We ran HSE06 on orthorhombic Y2AlSi2 (Immm) (-1% (001) biaxial strain) and found that its calculated bandgap is 0.00 eV.
We ran PBEsol+DMFT on trigonal VTa2 (P-3m1) and found that its calculated bandgap is 0.00 eV.
When trigonal GaB2NP2 (P3m1) is calculated with PET-MAD-S 1.6 (machine-learned potential) (remark: without LO-TO splitting), the highest-frequency Γ mode without LO–TO splitting is 906 cm-1.
When orthorhombic MoRuIrSi3 (Pmm2) is calculated with HISS, the density of electronic states g(E) within roughly 0.4 eV on either side of the Fermi level is 0.352 states/eV per atom.
When tetragonal Ta2RhAu (P4/mmm) is calculated with r2SCAN, the density of electronic states g(E) within roughly 0.4 eV on either side of the Fermi level is 0.596 states/eV per atom, the highest phonon frequency at q = 0 for the cell used in the calculation is 206.2 cm-1 and the ΔE_mix vs. P4/mmm TaRh and P4/mmm TaAu is -14.83 meV per atom.
When BaCa2SrNb2O9 (P-3m1) is calculated with r2SCAN+D3(BJ), the me* is 0.82 mₑ.
When cubic NbWV4 (F-43m) is calculated with TPSS, the density of electronic states g(E) within roughly 0.2 eV on either side of the Fermi level is 0.487 states/eV per atom.
We ran PBEsol on MgPb3S4 (C2/m) and found that its V/N is 23.7 Å³ per atom.